| Formula | Case | Theory | Remark | Result |
|---|---|---|---|---|
| rearranged variant of OH/a-InGaZnO$_{4}$ after 3.4 Cl-for-OH substitutions per nm² | simulation cell with a 1.16 nm² cross-section parallel to the surface | r²SCAN+rVV10 | a rebuilt layer, which a real surface needn't reach; one patch of a glass that a learned potential made | number of broken back bonds in the cell 4 |
| alpha-quartz silica | hydrogen-oxygen pair (H$_{i}$–O$_{i}$), charge -1, C1 symmetry, atom: the defect's H, with 1 O as neighbours | r²SCAN | - | single-atom (Einstein) wavenumber (stiffest axis, with all other atoms held) 3737 cm-1; single-atom (Einstein) wavenumber (middle axis, with all other atoms held) 1011 cm-1; single-atom (Einstein) wavenumber (softest axis, with all other atoms held) 553 cm-1 |